DFT (r2SCAN) predicts that Rh3S8 [P21/c, monoclinic] has a nearest neighbours (S–S) of 2.08 Å and a nearest neighbours (Rh–S) of 2.36 Å.

DFT (r2SCAN) predicts that BaSr2Ge3O9 [P-1, triclinic] has an electrons per atom (filled shells, Ba 5p) of 5.9, a band centre from the valence band top (filled shells, Ba 5p) of -10.39 eV, an electrons per atom (filled shells, Ge 4s) of 0.5, a band centre from the valence band top (filled shells, Ge 4s) of -6.74 eV, an electrons per atom (filled shells, Ge 4p) of 1.0 and a band centre from the valence band top (filled shells, Ge 4p) of -3.62 eV.

r2SCAN+rVV10 predicts that Y4C2Se [R-3m, rhombohedral] has a unscreened plasma energy of free electrons of 2.37 eV, a least unscreened plasma energy over polarisations of 0.82 eV, a lowest plasmon of 12.94 eV, a sunlight absorbed by an opaque piece of 66 %, a daylight through a 10 nm film of 47 % and a width of hyperbolic range of 0.11 eV.

DFT (r2SCAN) gives La3Pt4P4 [Immm, orthorhombic] a nearest neighbours (P–P) of 2.35 Å, a nearest neighbours (Pt–P) of 2.38 Å, a nearest neighbours (La–Pt) of 3.15 Å and a nearest neighbours (La–P) of 3.18 Å.